Task: estimate the rSCAN result for NaBiSeTe [R3m] (remark: doubtful: it includes the strain energy of another functional's geometry).
Answer: formation energy per atom -0.7 eV/atom

Q: What does PET-OMAD-S (machine-learned potential) give for NaHf2N3 [P-3m1]?
A: The formation energy per atom is -1.6 eV/atom.

Task: estimate the WC result for zircon-type scandium orthovanadate (remark: doubtful: it includes the strain energy of another functional's geometry).
Answer: formation energy per atom -2.9 eV/atom

Task: estimate the DFT-PBEsol result for ScRhZnAu [Pmmm].
Answer: formation energy per atom -0.6 eV/atom

Task: estimate the DFT-r2SCAN result for SnTaGe2 [P3m1].
Answer: formation energy per atom 0.3 eV/atom

Task: estimate the PET-OMat-S (machine-learned potential) result for ScSbSe [I4/mmm].
Answer: formation energy per atom -1.0 eV/atom

Task: estimate the vdW-DF2 result for BaAuCu [P-6m2].
Answer: formation energy per atom -0.7 eV/atom

Q: What does DFT-r2SCAN give for ordered Ga₀.₇₅Al₀.₂₅As [Amm2]?
A: The formation energy per atom is -0.5 eV/atom.

Q: What does vdW-DF-C09 give for D019 MoRh₃ [P6₃/mmc] (remark: doubtful: it includes the strain energy of another functional's geometry)?
A: The formation energy per atom is -0.3 eV/atom.

Q: What does DFT (LDA) give for ordered Mg₀.₂Cd₀.₄Hg₀.₄Se [R3m]?
A: The formation energy per atom is -0.5 eV/atom.

Task: estimate the WC result for ordered Mg₀.₂₅Hg₀.₅Zn₀.₂₅S [I-42m] (remark: doubtful: it includes the strain energy of another functional's geometry).
Answer: formation energy per atom -0.7 eV/atom

Task: estimate the rVV10 result for Sr₂MgI₆ [C2/m].
Answer: formation energy per atom -1.8 eV/atom

Q: What does r2SCAN+rVV10 give for TaAu [P4/nmm] (remark: doubtful: it includes the strain energy of another functional's geometry)?
A: The formation energy per atom is -0.1 eV/atom.

Task: estimate the rMS-RPBEl result for HfAuCuZn [F-43m].
Answer: formation energy per atom -0.4 eV/atom

Q: What does vdW-DF-cx give for Ta₂CrMn₂Co [C2/m]?
A: The formation energy per atom is -0.2 eV/atom.

Task: estimate the BEEF-vdW result for Ba₂Rh [P6₃mc].
Answer: formation energy per atom -0.2 eV/atom

Q: What does r2SCAN+D4 give for bismuth indate (BiInO₃) [Cm]?
A: The formation energy per atom is -1.5 eV/atom.

Task: estimate the DFT (LDA) result for V4CoZn [P4/mmm] (remark: doubtful: it includes the strain energy of another functional's geometry).
Answer: formation energy per atom 0.0 eV/atom

Q: What does DFT-r2SCAN give for RhAl3 [Pm-3m]?
A: The formation energy per atom is -0.6 eV/atom.

Q: What does DFT-HSE06 give for ordered Si₀.₅Sn₀.₅ [Cm]?
A: The formation energy per atom is 0.4 eV/atom.

Task: estimate the PET-OMat-S (machine-learned potential) result for CdSnN2 [I-42d].
Answer: formation energy per atom 0.2 eV/atom

Task: estimate the DFT-r2SCAN result for ordered Sn₀.₅Si₀.₅PbO₄ [Cmmm].
Answer: formation energy per atom -1.6 eV/atom

Q: What does DFT-PBEsol give for Y2ZnAl3 [P3m1]?
A: The formation energy per atom is -0.5 eV/atom.

Q: What does rMS-RPBEl give for Cu2As [P4/nmm] (remark: doubtful: it includes the strain energy of another functional's geometry)?
A: The formation energy per atom is 0.0 eV/atom.

Q: What does SCAN give for ordered Cs₀.₅K₀.₅CaAs [P4mm] (remark: doubtful: it includes the strain energy of another functional's geometry)?
A: The formation energy per atom is -1.0 eV/atom.

Q: What does DFT-r2SCAN give for HfWSi₂C₄ [P3m1]?
A: The formation energy per atom is 0.0 eV/atom.

Task: estimate the DFT (LDA) result for Cu₃AsSe₄ [I-42m].
Answer: formation energy per atom 0.0 eV/atom
Measurements on it find a formation enthalpy of -157.2 kJ/mol (298 K, EMF).

Q: What does PET-OMAD-S (machine-learned potential) give for CuGaSeS [Cc]?
A: The formation energy per atom is -0.5 eV/atom.

Task: estimate the PET-MAD-S 1.6 (machine-learned potential) result for ZnHfN₂ [R-3m].
Answer: formation energy per atom -1.1 eV/atom

Task: estimate the DFT-r2SCAN result for ScZnGa₂ [R-3m].
Answer: formation energy per atom -0.4 eV/atom

Task: estimate the RPA@r2SCAN result for LiYNiSi [F-43m].
Answer: formation energy per atom -0.5 eV/atom

Q: What does MACE-MPA-0 (machine-learned potential) give for RbYRuH6 [F-43m]?
A: The formation energy per atom is -0.4 eV/atom.